{"compound": "alpha-Si3N4", "system": "K(Si), Wyckoff position 6c, coordinated by 4 N at an average distance of 1.74 Å", "method": "DD-RSH-CAM", "transition level above valence band (0/-1) [eV]": 1.97, "transition level below conduction band (0/-1) [eV]": 5.28}
{"compound": "Ni on Mo's site in free-standing monolayer 2H-MoTe2", "method": "dielectric-dependent range-separated hybrid r²SCAN", "remark": "such values missed their lab check", "transition level above valence band (+2/+1) [eV]": -0.17, "transition level below conduction band (+2/+1) [eV]": 2.08, "transition level relative to the vacuum level (+2/+1) [eV]": -5.57, "transition level above valence band (+1/0) [eV]": 0.60, "transition level below conduction band (+1/0) [eV]": 1.30, "transition level relative to the vacuum level (+1/0) [eV]": -4.80}
{"compound": "monoclinic HfO2", "space_group": "P21/c", "system": "B(Hf), most stable geometry for each charge state", "method": "DD-r²SCAN", "remark": "not checked against measurements", "transition level above valence band (0/-1) [eV]": 1.32, "pressure coefficient of the transition level's height above the valence band (0/-1) [meV/GPa]": 8, "pressure coefficient of the transition level's depth below the conduction band (0/-1) [meV/GPa]": 0}
{"compound": "4H-SiC", "space_group": "P63mc", "system": "Fe on Si's site, on the 2b site with 4 C neighbours at a mean 1.89 Å", "method": "r²SCAN with HSE06 band edges", "remark": "less sure for a partly filled d or f shell; the host's gap may be too narrow; this method missed its lab check", "transition level above valence band (+2/+1) [eV]": 0.34, "transition level below conduction band (+2/+1) [eV]": 2.79, "transition level above valence band (+1/0) [eV]": 0.91, "transition level below conduction band (+1/0) [eV]": 2.23, "transition level above valence band (0/-1) [eV]": 1.43, "transition level below conduction band (0/-1) [eV]": 1.71}